We ran GGA-PBEsol on substitutional Ru on the Si site (Ru_Si) (site 3 of 3) in Fe11Si5 (space group Pm-3m, no. 221) (1 in 10) and found that its lattice constant a is 5.532 Å, its ⟨d⟩ from the doped site to its 8 NNs is 2.439 Å and its lattice volume change on a per-atom basis is 1.643 %. When CrMn2Co (space group P4/mmm) is calculated with r2SCAN meta-GGA (remark: doubtful), the lattice constant a is 2.957 Å and the cell length c is 5.761 Å. When Ba2AgCu (space group R3m, no. 160) is calculated with r2SCAN meta-GGA, the lattice constant a is 4.665 Å and the cell length c is 24.85 Å. We ran r2SCAN meta-GGA on substitutional Pt on the Sn site (Pt_Sn) in calcium orthostannate (space group Pbam, no. 55) (1 in 4) and found that its lattice constant a is 5.739 Å, its b lattice parameter is 9.669 Å, its cell length c is 3.253 Å, its ⟨d⟩ from the doped site to its 6 NNs is 2.066 Å and its lattice volume change on a per-atom basis is -0.964 %. We ran r2SCAN meta-GGA on Li2CuRhO4 (space group P2/m, no. 10) and found that its lattice constant a is 5.330 Å, its b lattice parameter is 2.807 Å and its cell length c is 5.591 Å. When InAl2NAs2 (space group P3m1, no. 156) is calculated with r2SCAN meta-GGA, the lattice constant a is 3.858 Å, the cell length c is 9.369 Å, the density is 4.574 g/cc, the average nearest-neighbor distance is 2.210 Å and the shortest interatomic distance is 1.867 Å. We ran GGA-PBEsol on ordered RhNiAs0.5P0.5 (space group P4mm, no. 99) and found that its lattice constant a is 3.509 Å and its cell length c is 5.989 Å. When GeAsSe (space group C2/m, no. 12) is calculated with HSE06+D3, the lattice constant a is 11.69 Å, the b lattice parameter is 3.837 Å, the cell length c is 6.794 Å, the density is 4.951 g/cc, the average nearest-neighbor distance is 2.403 Å and the lattice parameter β (conventional cell) is 94.46 °. Measurements on GeAsSe (orthorhombic) find a density of 5.03 g/cm³ (calculated from X-ray cell). When La5Au (space group P4/mmm) is calculated with r2SCAN meta-GGA, the lattice constant a is 3.818 Å and the cell length c is 13.72 Å. We ran r2SCAN meta-GGA on substitutional Si on the As site (Si_As) (site 4 of 4) in ordered Ga0.875Al0.125P0.5As0.5 (space group P3m1, no. 156) (1 in 12) and found that its lattice constant a is 3.911 Å, its cell length c is 25.92 Å, its ⟨d⟩ from the doped site to its 4 NNs is 2.385 Å and its lattice volume change on a per-atom basis is -0.155 %. When substitutional Nb on the W site (Nb_W) in TaWGeSi3 (space group P4mm, no. 99) (1 in 4) is calculated with r2SCAN meta-GGA, the lattice constant a is 3.275 Å, the cell length c is 8.106 Å, the ⟨d⟩ from the doped site to its 10 NNs is 2.694 Å and the lattice volume change on a per-atom basis is 1.001 %. We ran r2SCAN meta-GGA on Sr3MgN (space group Pm-3m, no. 221) and found that its lattice constant a is 5.363 Å.